Computed values

With transition-state theory on r2SCAN+rVV10, we obtain for the reaction Si-C + H2 → Si-H + H-C of one molecule with one Si-C bond in a-SiC:H with 42 at.% H (modeled as Si40C44H60) (at one 1.97 Å bond picked for a low transition state, with the attacked Si bonded to 3 C and 1 Si, and the leaving C to 2 H and 2 Si at angles of 103°, 110° and 130° to the bond) (remark: not checked against measurements; the glass is a bond-switching model; other bonds change too; no tunnelling or back reaction) a log10 of the frequency factor in s⁻¹ at 25 °C, zero-point term included of 13.1, a log10(k/s⁻¹) at 400 °C, with the molecule already next to the bond of 4.1, a lg r at 400 °C (reaction frequency r per bond in s⁻¹, gas uptake equilibrated at 1 bar) of -8.1, a log10 of the frequency factor in s⁻¹ at 400 °C, zero-point term included of 12.8, a log10(k/s⁻¹) at 900 °C, with the molecule already next to the bond of 7.6 and a lg r at 900 °C (reaction frequency r per bond in s⁻¹, gas uptake equilibrated at 1 bar) of -1.9.

With transition-state theory on r2SCAN+rVV10, we obtain for the reaction Si-O + NH3 → Si-NH2 + H-O of one molecule with one Si-O bond in amorphous phase of Al2SiO5 (at one 1.66 Å bond picked as typical, with the attacked Si bonded to 4 O, and the leaving O to 1 Si and 2 Al at angles of 106° and 116° to the bond) (remark: not checked against measurements; a learned potential made the glass; other bonds change too; includes the molecule's move from another atom, where it may react more easily; the attacked bond doesn't fully break; no tunnelling or back reaction) a log10 of the frequency factor in s⁻¹ at 25 °C, zero-point term included of 14.8, a log10 of the frequency factor in s⁻¹ at 400 °C, zero-point term included of 14.0 and a log10 of the frequency factor in s⁻¹ at 900 °C, zero-point term included of 13.8.